An O atom (bonded to 2 In and 1 Ga at 1.82 to 2.18 Å) in low-density amorphous InGaZnO$_4$ (4.75 g/cm³) (defect-free, melt-quenched sample 1) was studied in LAK on r²SCAN geometries (remark: such values missed their lab check; a learned potential made the glass), where its nuclear quadrupole coupling constant C_Q of ¹⁷O equals 4.04 MHz.